Simulation summary

[PBE] Li2Sr6SbAsO12 (space group R-3) (remark: doubtful: it includes the strain energy of another functional's geometry): ΔE_mix vs. R3̄c LiSr₃SbO₆ and R3̄c LiSr₃AsO₆ = 1.652 meV/atom